Simulation summary

SevenNet-l3i5 (machine-learned potential) gives Mn2Co4Au2N in I4/mmm an atomic volume of 12.5 Å³ per atom. mBEEF gives the (10-10) MgVN2 surface in R-3m (4.2 Å thick film) (remark: doubtful) a workfunction of 4.38 eV. DFT-PBEsol gives Si substituting for N (site 2 of 2) in Y5ScN6 in C2/m (1 in 24) (remark: doubtful) a net spin magnetization integrated over the cell of 0.488 Bohr magnetons and a largest local magnetic moment (spin contribution) of 0.146 Bohr magnetons. DFT (r2SCAN) predicts that a neutral Si-on-Pd antisite (SiPd) in Ti2PdSi2 in P4/mbm (30-atom supercell, referenced to the pure elements) has an E_form of 1.84 eV. DFT (r2SCAN) gives the (100) surface of Mo2Sb3 in C2/m (17.8 Å film) a ⟨dNN⟩ of 2.730 Å, a z_max − z_min of the slab's atomic positions of 16.32 Å and a shortest interatomic distance of 2.691 Å. r2SCAN+D3(BJ) gives H3SeBr in R3m (remark: doubtful: it relaxed to a cell whose proportions differ from the given one's by over 8%) a VRH shear modulus G of 8.12 GPa, a Hill-averaged Young's modulus of 21.16 GPa, a second-order elastic constant C11 of 40.21 GPa, a second-order elastic constant C12 of 16.59 GPa, a second-order elastic constant C13 of 13.08 GPa and a second-order elastic constant C33 of 15.85 GPa. AM05 gives Ba2SrCaSe2S2 in P2/m (remark: doubtful: it includes the strain energy of another functional's geometry) a formation energy of -2.02 eV atom⁻¹. hybrid DFT (HSE06) gives the (110) ordered HgSe0.5Te0.5 surface in Pmn2_1 (4.0 Å thick film) an IP of 5.93 eV. DFT (LDA) predicts that YCu3Ga2 in P6_3/mmc has a DOS near EF (about ±0.4 eV) of 0.437 states/eV per atom. DFT (r2SCAN) gives the (001) MnNi5Zn6 surface in Immm (5.6 Å thick film) a net spin moment of 0.35 Bohr magnetons per atom. DFT (r2SCAN) predicts that an Ag-for-In substitution (AgIn) in NaCl-type indium arsenide (1 in every 16 substituted) has an a of 5.676 Å, an average nearest-neighbor distance at the 6-coordinate dopant site of 2.785 Å and a relative change in volume per atom of -0.423 %. DFT (LDA) gives AuSn3Sb in P21/c (remark: doubtful: it includes the strain energy of another functional's geometry) a formation energy of -0.01 eV atom⁻¹. DFT-PBEsol predicts that the (010) Y3Ir surface in Pnma (9.2 Å thick film) has a DOS near EF (about ±0.2 eV) of 1.329 states/eV per atom. hybrid DFT (HSE06) gives Pb substituting for Bi in YAuBi2 in P4/mmm (1 in 16) (remark: doubtful: the cells may differ in a second way, such as a distortion that only some of them made, so their differences needn't come from the stated change) an energy of substitution of 0.05 eV. SCAN+rVV10 gives a freestanding sheet of InGa3TeSe3 in Cm (1L nanosheet) a computed band gap Eg of 1.35 eV. r2SCAN+SOC predicts that the (311) surface of PtGe2 in Fm-3m (9.0 Å film) has a workfunction of 4.83 eV. N12 predicts that a Ge-for-Sb substitution (GeSb) (site 3 of 4) in Na3InSb2 in P2_1/c (1 in every 16 substituted) has an energy of substitution of 1.14 eV. hybrid DFT (HSE06) predicts that the (100) surface of Hf2Co2Au in P4/mbm (3.5 Å film) has a computed band gap Eg of 0.00 eV. BEEF-vdW predicts that the (11-20) CdHg3Se2Te2 surface in R3m (8.9 Å thick film) (remark: doubtful: it includes the strain energy of another functional's geometry) has a γ_surf of 0.14 J m-2. DFT (r2SCAN) predicts that the (001) V2MoAu surface in P4/nmm (12.3 Å thick film) has a γ_surf of 1.31 J m-2. PET-MAD-S 1.6 (machine-learned potential) gives Cs3H2F in Immm an atomic volume of 30.1 Å³ per atom. DFT-PBEsol gives CrSbSe in P2_13 a formation energy of -0.17 eV atom⁻¹. PBEsol+SOC gives Sc2Co3Ga in P6_3/mmc a DOS near EF (about ±0.4 eV) of 1.229 states/eV per atom. rev-vdW-DF2 predicts that a Sb-for-Fe substitution (SbFe) in FeIn2O4 in I4_1/amd (1 in every 4 substituted) has a DOS near EF (about ±0.4 eV) of 0.397 states/eV per atom, a spin polarisation in the vicinity of the Fermi level of -85.35 %, a net spin magnetization integrated over the cell of 11.64 Bohr magnetons and a largest local magnetic moment (spin contribution) of 3.505 Bohr magnetons. r2SCAN+SOC gives the (10-10) surface of Ba2SrAu6 in P6/mmm (21.4 Å film) (remark: doubtful: it includes the strain energy of another functional's geometry) a γ_surf of 0.75 J m-2. r2SCAN+SOC gives Hf3Co2Ga4 in P3 a DOS near EF (about ±0.4 eV) of 0.472 states/eV per atom. DFT-PBEsol gives a Hf-for-Ta substitution (HfTa) in TaNb2Rh3 in P4/mmm (1 in every 4 substituted) a DOS near EF (about ±0.4 eV) of 0.813 states/eV per atom. hybrid DFT (HSE06) gives a neutral Ni-on-S antisite (Ni_S) (next to 4 Co) in Co4NiVS8 in R3m (28-site supercell) a net spin magnetization integrated over the cell of 6 Bohr magnetons and a largest local magnetic moment (spin contribution) of 2.308 Bohr magnetons. DFT (r2SCAN) predicts that BaAgSn in P4/nmm has a formation energy of -0.51 eV atom⁻¹. hybrid DFT (HSE06) predicts that the (010) surface of Mg3Zn3S5Se in Cm (17.7 Å film) has a computed band gap Eg of 3.68 eV. HSEsol gives the neutral Ti self-interstitial (Ti_i) in Ti4CuSi4 in C2/m (27-site supercell) a DOS near EF (about ±0.4 eV) of 0.361 states/eV per atom. SOGGA11 gives an Ag-for-In substitution (AgIn) in PdAu5In2 in Pbam (1 in every 8 substituted) a DOS near EF (about ±0.4 eV) of 0.344 states/eV per atom.